Simulation summary

Within HSE06 on r²SCAN+rVV10 geometries, Ga0.75Sc0.25N (wurtzite), Al content 8.33% of cation sites (stress-free, one quasi-random Ga32Sc12Al4N48 cell, lowest unconstrained path found for polarization reversal in 48 formula units) (remark: not checked against measurements) is found to have an activation barrier for ferroelectric switching of 85.0 meV per formula unit.
ZnO (wurtzite), Be content 8.33% of cation sites (stress-free, one quasi-random Zn44Be4O48 cell, uniform polarization reversal through the layered hexagonal structure) was studied in r²SCAN+rVV10 (remark: not checked against measurements), where its activation barrier for ferroelectric switching equals 139.6 meV per formula unit, its ΔE between final and initial polarization states, E_final − E_initial, with dopants kept on their original sites equals 0.0 meV per formula unit and its c-axis spontaneous polarization, half the polarization change on switching equals 87.9 μC cm⁻².
Within r²SCAN+rVV10, Pca2_1 ZrO2:Si with 6.25% Si on the cation sublattice and 1.56% uncompensated O vacancies on the O sublattice (stress-free, one quasi-random Zr30Si2O63 cell, uniform polarization reversal through the tetragonal structure) (remark: not checked against measurements; the path passes a structure below both polar states) is found to have an activation barrier for ferroelectric switching of 22.3 meV per formula unit.
Within PBEsol, Pca2_1 ZrO2:Ge with 6.25% Ge on the cation sublattice and 3.12% uncompensated O vacancies on the O sublattice (stress-free, one quasi-random Zr30Ge2O62 cell, uniform polarization reversal with oxygen crossing the cation planes, through Pbcm) (remark: not checked against measurements) is found to have an activation barrier for ferroelectric switching of 123.3 meV per formula unit, a ΔE between final and initial polarization states, E_final − E_initial, with dopants kept on their original sites of -2.2 meV per formula unit and a c-axis spontaneous polarization, half the polarization change on switching of 70.5 μC cm⁻².
Within PBEsol, Al0.75Sc0.25N (wurtzite), Ga content 16.7% of cation sites ((0001) film at +2% biaxial strain, one quasi-random Al28Sc12Ga8N48 cell, uniform polarization reversal through the layered hexagonal structure) (remark: not checked against measurements) is found to have an activation barrier for ferroelectric switching of 172.3 meV per formula unit and a ΔE between final and initial polarization states, E_final − E_initial, with dopants kept on their original sites of 3.9 meV per formula unit.
Within r²SCAN+rVV10, ZrO2 (polar orthorhombic, No. 29) doped with Sc and Nb on 6.25% and 6.25% of the cation sites respectively (stress-free, one quasi-random Zr28Sc2Nb2O64 cell, lowest unconstrained path found for polarization reversal in 32 formula units) (remark: not checked against measurements; its saddle is one of uniform reversal) is found to have an activation barrier for ferroelectric switching of 38.8 meV per formula unit.
Within r2SCAN, orthorhombic Pca2_1 HfO2 with La and Gd on 6.25% and 6.25% of the cation sites and compensating V_O on 3.12% of the O sites (stress-free, one quasi-random Hf28La2Gd2O62 cell, lowest unconstrained path found for polarization reversal in 32 formula units) (remark: not checked against measurements) is found to have an activation barrier for ferroelectric switching of 15.9 meV per formula unit.
Within PBEsol, wurtzite-type AlN containing Hf at 6.25% of cation sites and charge-balancing cation vacancies at 2.08% of cation sites (stress-free, one quasi-random Al44Hf3N48 cell, uniform polarization reversal through the layered hexagonal structure) (remark: not checked against measurements) is found to have an activation barrier for ferroelectric switching of 145.6 meV per formula unit, a ΔE between final and initial polarization states, E_final − E_initial, with dopants kept on their original sites of 2.3 meV per formula unit and a c-axis spontaneous polarization, half the polarization change on switching of 127.1 μC cm⁻².